Calculated properties

Sn2Sr6N [Fm-3m] by r2SCAN -> ρ 4.38 g/cc, energy relative to competing phases -21 meV atom⁻¹, cohesive energy 3.21 eV atom⁻¹
ZnLa2BaTe5 [I4/mcm], temperature: 900, bands: hse06, carriers: electrons, doping: 19 by strained cells' stresses (r²SCAN) -> longitudinal elastic constant cl (input to AMSET) 65 GPa
Bi8Cu2LiSb [P-3m1] by r²SCAN+rVV10 -> theoretical band gap 0.00 eV
Mo2WGaLiO8 [Cm] by HSE06 -> theoretical smallest direct band-gap energy Eg,dir 2.55 eV, theoretical energy gap including spin-orbit interaction 2.55 eV, ρ 7.27 g/cc, energy relative to competing phases 23 meV atom⁻¹
Ga2Pd [Fm-3m] by r2SCAN -> ρ 7.86 g/cc, energy relative to competing phases 18 meV atom⁻¹, cohesive energy 3.69 eV atom⁻¹, density of states at the Fermi energy 0.36 per eV per atom
Ga5AsN6 [Cmc2_1] by r²SCAN+rVV10 -> formation energy from the elements -0.51 eV atom⁻¹
In2AgCsTe4 [C2/c] by r2SCAN -> net magnetic moment μ 0.00 μ_B/atom
L-SbOF, (100) facet by r2SCAN -> ionization potential (IP) 5.81 eV
Al6Au5HgMg11LiO24 [P-1] by r²SCAN with independent particles and HSE06's gap -> polarization-dependent absorption edge shift 2.08 eV, IPA optical dielectric constant 4.91, theoretical maximum solar cell efficiency for a film 500 nm thick 10.6 %
InPb5Te4 [I4/mmm] by PBEsol -> net magnetic moment μ 0.00 μ_B/atom
Al2MgSiN4 [I-42m] by r2SCAN -> mean atomic volume 10.5 Å³/atom
In2AgNaSe4 [R-3m], temperature: 600, bands: hse06, carriers: holes, doping: 19 by strained cells' levels (r²SCAN, without spin-orbit coupling) -> deformation potential constant for holes 1.5 eV
Hf2MgN3 [Pnma] by r2SCAN -> shear modulus μ 183 GPa, elastic modulus (E) 439 GPa
Al2TiO5 [P-1], (210) surface by r2SCAN -> ionisation potential from a semi-local functional 7.94 eV, electron affinity (semilocal DFT) 4.13 eV
Hf4Cr3Na2Si3O24 [P1] by r2SCAN -> formation energy from the elements -2.75 eV atom⁻¹
GaZn2Cu [Pmm2] by r²SCAN+rVV10 -> ρ 8.05 g/cc, energy relative to competing phases 82 meV atom⁻¹, cohesive energy 2.64 eV atom⁻¹, density of states at the Fermi energy 0.23 per eV per atom
InSc3O6 [Ia-3] by r2SCAN -> mean atomic volume 12.2 Å³/atom
V2TiB4 [Immm] by r2SCAN -> r2SCAN resistivity of a square wire of width 8 nm at 300 K 29.8 μΩ-cm
CoZn3S4 [P-43m] by HSE06 -> theoretical band gap 3.11 eV
Ga5Sb4P [I-4], temperature: 300 by Boltzmann equation in PET-MAD, on a structure that the potential relaxed and DFT didn't -> MLIP-BTE ⟨κ_lat⟩ at 300 K 18.83 W m⁻¹ K⁻¹, maximum directional lattice thermal conductivity κ_lat at T = 300 K (BTE with MLIP force constants) 19.11 W m⁻¹ K⁻¹, lowest directional lattice thermal conductivity at 300 K from the Boltzmann transport equation with a machine-learning interatomic potential 18.28 W m⁻¹ K⁻¹, κL,max/κL,min at 300 K (MLIP, BTE) 1.05, isotropic average of κl at 300 K in the absence of isotopic disorder (MLFF-based Boltzmann transport calculation) 19.12 W m⁻¹ K⁻¹, average phonon linewidth as a percentage of frequency at 300 K from a BTE calculation with a machine learning potential (MLP) 0.47 %
Ag2Au2SiSe4 [C2], temperature: 900, bands: hse06, carriers: holes, doping: 19 by r²SCAN's bands fitted to HSE06's (with spin-orbit coupling) -> electronic band gap used (HSE06 hybrid functional, spin-orbit effects included) 0.85 eV
Ag3HgPO4 [C2], carriers: holes by HSE06 with spin-orbit coupling where it matters, at 300 K -> density of states effective mass of holes calculated with the HSE06 hybrid functional 0.50 m0
TaCrO4 [Cmmm] by r²SCAN+U, with HSE06's ε∞ -> highest optical phonon frequency for q → 0 including the nonanalytic term 840 cm-1, zero-frequency birefringence 8.90
Ca2Al3 [Fdd2] by r2SCAN -> net magnetic moment μ 0.00 μ_B/atom